r²SCAN predicts that the InAlP2 (110)/Eu interface has an areal energy density of the interface of -2.08 J m⁻².